Calculated properties

According to r2SCAN+rVV10, an α-In2Se3-type monolayer of In2Te3 (uniform polarization reversal at fixed lattice, starting with the fourfold metal below and sixfold above, s is the path length over all atoms) (remark: not checked against measurements) has an E(s) − E(0) at s = 0.29 Å of 3.6 meV per 5-atom cell, an E(s) − E(0) at s = 0.59 Å of 11.3 meV per 5-atom cell, an E(s) − E(0) at s = 0.88 Å of 22.3 meV per 5-atom cell, an E(s) − E(0) at s = 1.19 Å of 33.9 meV per 5-atom cell, an E(s) − E(0) at s = 1.49 Å of 42.3 meV per 5-atom cell and an E(s) − E(0) at s = 1.8 Å of 47.7 meV per 5-atom cell.